First-principles data

Within r²SCAN, Ba3WO5Cl2 (Cmcm) is found to have an electronic permittivity of 3.33, a refractive index of 1.82, a birefringence of 0.078, a reflectance below the gap of 0.085, an electronic polarisability of 24.2 Å³ per formula unit and a highest polar longitudinal frequency of 943 cm-1.